monoclinic ordered Sc₀.₁₂₅Al₀.₈₇₅N [Cm], Ru in an interstitial position, alloy with an ordered atomic arrangement by DFT (r2SCAN) (remark: the spin is unsure; a lower state may be missing) -> unpaired electrons (charge +3) 1, unpaired electrons (charge +2) 0.0, unpaired electrons (charge +1) 1, unpaired electrons (charge 0) 2, unpaired electrons (charge -1) 1, unpaired electrons (charge -2) 0.0